Benchmark for cubic K2CrF6 (Fm-3m)

Lattice constant a. Calculations give 8.157 Å with PBEsol. In the lab it is 8.15 Å (cubic) and 8.104 Å (cubic).